compound	space group	system	method	remark	result	experiment
delafossite CuAlO2	R-3m	+2% uniaxial strain along [0001]	PET-OMat-S (machine-learned potential)	-	strain energy 6.093 meV per atom; stress along the uniaxial loading direction (positive for tension) 9.431 GPa	-
Pb<sub>2</sub>SnZnTe<sub>4</sub>	Pm, #6	-	HISS	-	computed E<sub>g</sub> 1.40 eV	-
RbSiH<sub>2</sub>	C2, #5	-1% biaxial strain in the (100) plane	r2SCAN	without LO-TO splitting	highest phonon wavenumber at q = 0 (without LO–TO splitting) 1942 cm^-1	-
Ta<sub>5</sub>Mo	Cmmm, #65	-	HISS	without LO-TO splitting	highest phonon wavenumber at q = 0 (without LO–TO splitting) 214 cm^-1	-
YInGe<sub>2</sub>O<sub>7</sub>	C2, #5	-	HSE06	-	computed E<sub>g</sub> 4.76 eV	-
CsNaOsO<sub>4</sub>	I-4, #82	-1.5% biaxial strain in the (100) plane, other dimensions held	DSH	-	computed E<sub>g</sub> 5.03 eV	-
Y<sub>6</sub>Ge<sub>2</sub>TeSe<sub>3</sub>	C2, #5	-	PBEsol	-	V/N 24.5 Å³/atom	-
Ag2CuAl	P2/m	-	LDA	-	average DOS within approximately ±0.2 eV of the Fermi level 0.298 states/eV per atom; Fermi-surface average of v<sub>F</sub> 9.365 10⁵ m/s	-
MgZr<sub>3</sub>N	Pm-3m, #221	-	WC	-	lowest optical phonon frequency at Γ (imaginary shown as negative) 175.1 cm^-1	-
Hf<sub>2</sub>SnAs<sub>3</sub>	P-4m2, #115	on the lattice of Hf2GeAs3	r2SCAN	-	room-temperature resistivity 24.7 uOhm cm	-
Nb<sub>2</sub>Co<sub>5</sub>Rh	I4/mmm, #139	-	HSE06	-	computed E<sub>g</sub> 0.00 eV	-
Zr<sub>3</sub>Ti<sub>2</sub>Ag	P4/mmm, #123	-	PBEsol	-	average DOS within approximately ±0.4 eV of the Fermi level 1.116 states/eV per atom	-
Sr<sub>3</sub>Sc<sub>2</sub>O<sub>5</sub>Te	P4/mmm, #123	-	r2SCAN	-	length of lattice vector a 4.131 Å; lattice constant c 11.17 Å; theoretical density 4.884 g cm⁻³; average nearest-neighbour interatomic distance 2.336 Å	-
CaHfNbIr2	I-4m2	on the lattice of CaTiNbIr2	r2SCAN	-	average nearest-neighbour interatomic distance 2.699 Å; Hf-site bond length averaged over the 4 nearest neighbours 2.580 Å	-
In<sub>2</sub>AlNSb<sub>2</sub>	I-4m2, #119	-	SCAN+rVV10	-	V/N 25.3 Å³/atom	-
Al<sub>3</sub>B<sub>3</sub>As<sub>4</sub>Sb<sub>2</sub>	P3m1, #156	-0.75% biaxial strain in the (0001) plane	PBEsol	-	strain energy 1.107 meV per atom; average in-plane stress (tensile positive) -1.245 GPa	-
La<sub>2</sub>LuAlO<sub>6</sub>	P2<sub>1</sub>/c, #14	-	r2SCAN+D3(BJ)-ATM	doubtful: it includes the strain energy of another functional's geometry	heat of formation -3.70 eV/atom	-
Ag<sub>2</sub>SiSe<sub>2</sub>Te	Cmc2<sub>1</sub>, #36	-	r2SCAN	-	V/N 26.7 Å³/atom	-
BiAsO4	I41/a	-1% biaxial strain in the (110) plane	r2SCAN	-	lattice constant c 11.59 Å; theoretical density 7.679 g cm⁻³; average nearest-neighbour interatomic distance 1.815 Å; smallest first-neighbour distance of arsenic 1.696 Å; maximum distance from As to its first-shell neighbors 1.702 Å; relative change in the (110) interplanar spacing 1.065 %	unstrained BiAsO4 (tetrarooseveltite, scheelite type, I41/a): a = 5.085, c = 11.69 Å, density = 7.64 g/cm³ (from X-ray cell)
CrAu<sub>2</sub>	P6<sub>3</sub>/mmc, #194	-	HSE06	not the ground state	V/N 17.6 Å³/atom	-
V2Ru	C2/m	-	r2SCAN	-	average DOS within approximately ±0.4 eV of the Fermi level 0.746 states/eV per atom	-
Ba<sub>2</sub>GeSe<sub>4</sub>	P2<sub>1</sub>/m, #11	-	HSE06	-	lowest optical phonon frequency at Γ (imaginary shown as negative) 16.28 cm^-1	-
lithium cyanide	Pnma, #62	-	HSE06	-	computed lowest direct bandgap 7.468 eV	-
Al3InS4Se2	Cm	-	PBEsol	-	average electronic part of the relative permittivity 5.117; n<sub>∞</sub> (orientational average) 2.262	-
scheelite-type LuVO4	I41/a	-1% biaxial strain in the (110) plane	PBEsol	-	ε(0) 16.9	-
Al<sub>6</sub>PAs<sub>4</sub>Sb	Pmm2, #25	-	r2SCAN	-	bulk modulus B<sub>0</sub> 74 GPa	-
YAgCuIn	F-43m, #216	-	OFR2	-	heat of formation -0.35 eV/atom	-
ScAgCuMg	F-43m, #216	-	vdW-DF-cx	doubtful: it includes the strain energy of another functional's geometry	heat of formation -0.24 eV/atom	-
NbMoN	P4/nmm, #129	-	PBEsol	doubtful	ω<sub>p</sub> ∥ c 2.614 eV	-
La<sub>6</sub>Sb<sub>3</sub>Se<sub>2</sub>S	C2/m, #12	-	r2SCAN+D3(BJ)	-	average DOS within approximately ±0.4 eV of the Fermi level 0.441 states/eV per atom; mixing energy relative to La<sub>2</sub>SbSe and La<sub>2</sub>SbS in the P4/mmm structure -0.952 meV per atom	-
Sc<sub>3</sub>Te<sub>2</sub>Se	P-3m1, #164	-	LDA	-	heat of formation -1.42 eV/atom	-
Pb<sub>2</sub>PtS<sub>6</sub>	C2/m, #12	-	HSE06	doubtful: the gap is so narrow that the bands may be crossed or inverted	computed E<sub>g</sub> 0.11 eV	-